DFT results

Compound & Space group & Functional & Result \\
\hline
CoRhPt & #12 & r2SCAN & plasma energy 6.24 eV; root-mean-square Fermi velocity 5.27 ×10⁵ m/s; ρλ 7.91 ×10⁻¹⁶ Ω m²; lowest Drude plasma frequency 5.26 eV; Drude plasma energy (maximum over directions) 7.08 eV; ρ × λ (best axis) 5.80 ×10⁻¹⁶ Ω m² \\
Y$_3$RuIr$_2$ & #164 & r2SCAN & reflectivity at 450 nm 33 %; reflectivity at 550 nm 43 %; reflectivity at 633 nm 60 %; reflectivity at 650 nm 62 % \\